Formula & Space group & Case & Functional & Calculated bandgap [eV] & experiment \\
\hline
trigonal Hg2 Mg1 O3 & P3m1, trigonal & - & HSE06 hybrid DFT & 0.0 & - \\
hexagonal In1 Pd1 & P6$_3$/mmc, hexagonal & - & HSE06 hybrid DFT & 0.0 & In1 Pd1 (B2, Pm-3m): band gap = 0 eV (a metal, no gap) \\
trigonal Ca1 Cs1 I6 La1 & P312, trigonal & - & HSE06 hybrid DFT & 4.6 & - \\
tetragonal Cu1 Zn2 & P4/nmm, tetragonal & -3.6% (001) biaxial strain, out-of-plane dimension fixed & HISS & 0.0 & - \\